Calculations on W7Ir [Pm-3] with PET-MAD-S 1.6 (machine-learned potential) yield an average volume per atom of 15.8 Å³ per atom.
With PBEsol+SOC, we obtain for CuZn2As2O8 [P-1] a maximum local spin moment of 0.598 μB and a largest magnitude of the atomic orbital moment μ_L of 0.094 μB.